Simulation summary

Crystal  Space group  Case  Method  Remark  Surface energy [J m⁻²]
TlSc4Se3  P63/mmc  (10-11) surface  DFT (r2SCAN)  -  0.8
NiGa₇Si₈O₂₈(10-1) surface  P1  -  DFT (r2SCAN)  may be polar  1.0
Pb₅Bi₃(010) surface  Amm2  -  r2SCAN+rVV10  -  0.5
LuTiO₃Br(001) surface  C2/m  -  DFT (r2SCAN)  -  0.2
FeCo3Ge  Cmcm  (001) surface  DFT (r2SCAN)  -  2.0
Mn₅Ga(111) surface  Cmmm  -  DFT (r2SCAN)  -  1.7
AgGeAsSe(10-14) surface  R3m  -  RPBE  -  0.1
TaB  Cmcm  (150) surface  DFT (r2SCAN)  -  3.7
Nb₃Ru₅B₂(100) surface  P4/mbm  -  DFT (r2SCAN)  -  3.0
ordered Hf₀.₅Zr₂.₅Si₂(201) surface  P4/m  -  DFT (r2SCAN)  -  2.0
CaY₂Te₄(110) surface  P2/m  -  DFT (r2SCAN)  -  0.5
Sc₂Zr(100) surface  C2/m  -  DFT (r2SCAN)  -  1.2
Mg₃Zn₁₂GeTe₁₆(114) surface  I-4m2  -  DFT (r2SCAN)  -  0.3
HfTi5N4  C2/m  (11-2) surface  r2SCAN+rVV10  -  2.0
LiTi₂O₄(100) surface  C2/m  -  DFT (r2SCAN)  -  0.7
B20 CoGe  P213  (201) surface, no spin  DFT (r2SCAN)  -  1.5
TaV₃C(001) surface  Pnma  -  DFT (r2SCAN)  -  3.1
CdIn₂SiAs₄(110) surface  I-42m  -  r2SCAN+rVV10  -  0.7
ordered MgTe₀.₂₅Se₀.₅S₀.₂₅(113) surface  P-4m2  -  r2SCAN+rVV10  -  0.7
ScWSi(30-31) surface  P-62m  -  DFT (r2SCAN)  -  2.1
HfTe(0001) surface  R-3m  -  r2SCAN+rVV10  -  0.2
ordered Hg₀.₅Cd₀.₅Se(001) surface  P-4m2  -  r2SCAN+rVV10  may be polar  1.3
TiTa4W3  Pmmm  (010) surface  DFT (PBEsol)  -  2.9
ZrCu2Cd  Fm-3m  (331) surface  DFT (r2SCAN)  -  1.8
V₂RuGe(100) surface  Ama2  -  DFT (r2SCAN)  -  2.2
CuAlSnSe₄(116) surface  I-4  -  r2SCAN+rVV10  may be polar  0.7
LaBi3Te6  P21/m  (001) surface  DFT (r2SCAN)  -  0.2
KMg₂Cd₂As₃(0001) surface  R-3m  -  DFT (r2SCAN)  may be polar  0.6
Y₈MnNi₈Bi₇(110) surface  F-43m  -  DFT (r2SCAN)  -  1.1
W₃Al₂Si₄(131) surface  C2  -  DFT (r2SCAN)  -  2.2
Ta₄Fe₂N(111) surface  Fd-3m  -  DFT (r2SCAN)  -  2.7
TaAl2  I41/amd  (118) surface  DFT (r2SCAN)  -  1.6